First-principles data

| Compound | Symmetry | Method | Volume per atom [Å^3/atom] |
|---|---|---|---|
| monoclinic AlIn2As3 | C2 | r²SCAN | 26.4 |
| rhombohedral In3Sc2N5 | R3m | r²SCAN | 15.1 |
| monoclinic K2Rb2HClBr2 | P2/m | r²SCAN | 34.9 |
| triclinic BiBaLiI5Cl | P1 | GGA-PBEsol | 38.7 |
| hexagonal Pt6MoCr | P-6m2 | MACE-MPA-0 (machine-learned potential) | 15.1 |
| tetragonal Al3Ga2Ti | P-4m2 | PET-OMAD-S (machine-learned potential) | 16.4 |
| orthorhombic La6Ba2Te3S5 | Imm2 | SevenNet-l3i5 (machine-learned potential) | 30.7 |
| TaNiP | Pnma | GGA-PBEsol | 12.6 |
| monoclinic Bi2Sb4SeTe8 | Cm | HSE06+D3 | 32.5 |
| monoclinic GaPd2Ca2 | C2/c | PET-MAD-S 1.6 (machine-learned potential) | 21.4 |
| PbCd3SeS3 | Cm | PET-MAD-S 1.6 (machine-learned potential) | 26.9 |
| tetragonal Pt2CoZr | I4/mmm | r²SCAN+rVV10 | 15.4 |
| monoclinic GaAl4InTe3Se3 | Cm | PET-OMAD-S+D3(BJ) (machine-learned potential) | 26.4 |
| tetragonal Ru4Nb4C3N | I4mm | PET-OMat-S (machine-learned potential) | 12.4 |
| rhombohedral Ni3MnTeSe3 | R3m | r²SCAN | 19.7 |
| PtCu3 | I4/mmm | PET-OMat-S (machine-learned potential) | 12.9 |